Cl2 adsorption on the pristine TiN(111) slab with Ti termination, coverage 1.08 per nm², reacted: split into 2 × Cl (on Ti), 1 Cl-Cl bond opened by r²SCAN+rVV10 (remark: the slab's magnetism is unchecked; the slab's magnetism is probably much exaggerated) -> net Bader charge on the adsorbate's original atoms -1.59 e, work function change on adsorption -0.19 eV, magnitude of the adsorbate's Hirshfeld spin moment 0.18 μB